{"formula": "SiSn", "sg": "#186", "case": "(0001) in-plane biaxial strain of +0.5%", "xc": "PBE", "strain-induced change in total energy [meV per atom]": 0.582}
{"formula": "MnFe3", "sg": "Pm-3m", "case": "+1.5% biaxial strain in the (001) plane, other dimensions held", "xc": "MEAM (force field)", "strain-induced change in total energy [meV per atom]": 5.460, "mean in-plane stress σ_∥ (positive = tensile) [GPa]": 4.709}